DFT results

hybrid DFT (HSE06) run on PbCd4Te5 (lead cadmium telluride) (space group Imm2, No. 44), (100) surface plane, film thickness 4.6 Å finished: CBM depth below vacuum = 3.18 eV
DFT (r2SCAN) run on Ag2GeS3 (space group Imm2, No. 44), (100) surface plane, film thickness 7.6 Å finished: CBM depth below vacuum = 4.39 eV
mBEEF run on Al5P2Sb3 (space group I-4m2), (100) surface, 4.2 Å film finished: CBM depth below vacuum = 3.81 eV
hybrid DFT (HSE06) run on CuAlSe2 (copper aluminum selenide) (space group R3m, No. 160), (11-20) surface plane, film thickness 5.9 Å finished: CBM depth below vacuum = 4.85 eV
DFT (r2SCAN) run on In4Se3S, antimony on the selenium site (Sb_Se) (site 3 of 3) in a sheet, substituted fraction x = 1/12 (remark: doubtful) finished: CBM depth below vacuum = 5.56 eV
DFT-LDA run on PbHfO3 (space group P21/m), (010) surface, 10.3 Å film finished: CBM depth below vacuum = 2.71 eV
hybrid DFT (HSE06) run on antifluorite Mg2Si, (311) surface plane, film thickness 22.9 Å finished: CBM depth below vacuum = 3.52 eV
DFT-LDA run on InGa3AsSb3 (space group R3m, No. 160), (11-20) surface plane, film thickness 4.3 Å finished: CBM depth below vacuum = 3.87 eV
DFT (r2SCAN) run on CdS (space group R3m), (11-20) surface, 10.3 Å film finished: CBM depth below vacuum = 4.19 eV [measured: CdS (P63mc): electron affinity 4.5 eV (n-type)]
DFT (r2SCAN) run on BaZn2Bi2 (space group P-3m1), (10-11) surface, 7.2 Å film finished: CBM depth below vacuum = 3.39 eV
r2SCAN+rVV10 run on CoCl3 (cobalt chloride) (space group P-31m, No. 162), two-dimensional (2D) nanosheet, 2L finished: CBM depth below vacuum = 5.42 eV
HISS+SOC run on Ba2MgB2S6 (space group C2/m, No. 12), (100) surface plane, film thickness 5.0 Å finished: CBM depth below vacuum = 1.56 eV
DFT (PBEsol) run on CsInBr3 (cesium indium bromide) (space group Fm-3m, No. 225), (110) surface plane, film thickness 8.0 Å finished: CBM depth below vacuum = 3.99 eV
DFT (PBEsol) run on MgInVCl6 (magnesium indium vanadium chloride) (space group P312, No. 149), (11-20) surface plane, film thickness 6.3 Å finished: CBM depth below vacuum = 5.06 eV
MS-B86bl run on CdZnS2 (space group P-4m2), (100) surface, 17.7 Å film finished: CBM depth below vacuum = 3.89 eV
hybrid DFT (HSE06) run on Pb6Se5Te (space group P-3m1, No. 164), (10-10) surface plane, film thickness 3.8 Å finished: CBM depth below vacuum = 3.51 eV
MS2 run on Na2Li2PbSb2 (sodium lithium lead antimonide) (space group R-3m, No. 166), (10-11) surface plane, film thickness 8.4 Å finished: CBM depth below vacuum = 3.25 eV
hybrid DFT (HSE06) run on CsMnBiCl6 (space group P312), (11-20) surface, 13.7 Å film finished: CBM depth below vacuum = 3.15 eV
hybrid DFT (HSE06) run on AlVO4 (aluminum vanadium oxide) (space group C2/m, No. 12), (001) surface plane, film thickness 18.1 Å finished: CBM depth below vacuum = 4.57 eV
rVV10 run on SrSiV2O8 (space group P-3, No. 147), (10-10) surface plane, film thickness 13.8 Å finished: CBM depth below vacuum = 5.60 eV
DFT (r2SCAN) run on CdSiSb2 (space group I-42d, No. 122), (110) surface plane, film thickness 4.5 Å finished: CBM depth below vacuum = 4.42 eV
r2SCAN+SOC run on CdZn2STe2 (space group P3m1, No. 156), (11-20) surface plane, film thickness 8.5 Å finished: CBM depth below vacuum = 3.64 eV
DFT-LDA run on KRhSe2 (potassium rhodium selenide) (space group P-3m1, No. 164), (11-20) surface plane, film thickness 9.6 Å finished: CBM depth below vacuum = 3.69 eV
DFT (r2SCAN) run on AlBAs2 (space group P-4m2, No. 115), (100) surface plane, film thickness 9.1 Å finished: CBM depth below vacuum = 4.55 eV
hybrid DFT (HSE06) run on CsHO (space group Pnma), (010) surface, 8.6 Å film finished: CBM depth below vacuum = 0.73 eV
hybrid DFT (HSE06) run on Ca3Al2Ge4 (calcium aluminum germanide) (space group C2/m, No. 12), (110) surface plane, film thickness 3.8 Å finished: CBM depth below vacuum = 2.90 eV
HSE12s run on TiSiC2 (space group P-4m2, No. 115), (100) surface plane, film thickness 14.3 Å finished: CBM depth below vacuum = 3.59 eV
DFT (PBEsol) run on RbAgO2 (rubidium silver oxide) (space group C2/c, No. 15), (100) surface plane, film thickness 9.8 Å finished: CBM depth below vacuum = 4.70 eV
MS2 run on LiH2N, Ni substituting for Li in a sheet, 25% Ni finished: CBM depth below vacuum = 3.05 eV
DFT (PBEsol) run on KGdS2 (potassium gadolinium sulfide) (space group R-3m, No. 166), (11-20) surface plane, film thickness 4.0 Å finished: CBM depth below vacuum = 2.95 eV
DFT (PBEsol) run on MgGeSb2 (space group P3m1), (11-20) surface, 8.9 Å film finished: CBM depth below vacuum = 4.62 eV
DFT-LDA run on ZrSn4S10 (zirconium tin sulfide) (space group C2/m, No. 12), two-dimensional (2D) nanosheet, 2L finished: CBM depth below vacuum = 5.97 eV